Simulation summary

Q: What does LDA on r2SCAN+rVV10 geometries give for a vacancy of Al at the 180° domain wall on (21-30) in wurtzite AlN (an IDB* with a kink every 2½ cells, whose step moves those kinks, charge -3, one defect per 123 Å² of wall) (remark: not checked against measurements)?
A: The barrier for the same area of wall without the defect is 1.448 eV.

Task: estimate the r2SCAN+rVV10 result for Zn in place of Al at the 180° domain wall on (10-10) in wurtzite AlN (the zigzag inversion boundary IDB*, charge -1, one defect per 185 Å² of wall, wall moving held flat) (remark: not checked against measurements).
Answer: barrier for the same area of wall without the defect 6.034 eV